Simulation summary

Compound	Symmetry	Functional	Maximum ρλ over the transport axes [×10⁻¹⁶ Ω m²]
monoclinic W$_{2}$Ni$_{3}$Ir$_{4}$	C2/m	DFT (r2SCAN)	11.8